DFT results

According to r²SCAN, ZnAlF6 (R-3) has a states at the Fermi level of 0.96 per eV per atom.
According to r²SCAN, PdIn2 (Fm-3m) has an absorption of a small sphere in water (400 to 700 nm) of 19 μm²/μm³ and an absorption of a small sphere in water (700 to 1350 nm) of 2.2 μm²/μm³.